{"formula": "pristine Ru(0001)", "case": "reaction [C4H10O3P]* + MoCl5 → Cl* + [C4H10O3P]MoCl4* at a full inhibitor layer of butylphosphonic acid (bound by BuPO3H2 → PC4H10O3* + ½ H2; 5.7 per nm²), less one molecule per cell,, cell footprint 1.57 nm²", "xc": "r2SCAN+rVV10", "remark": "includes a rearrangement of the surface; the reference layer relaxed to a lower form", "Bader charge of the reacting Ru atom at the transition state [e]": 0.17, "Bader charge of the reacting O atom at the transition state [e]": -1.49, "Bader charge of the reacting Mo atom at the transition state [e]": 1.72, "Bader charge of the reacting Cl atom at the transition state [e]": -0.52}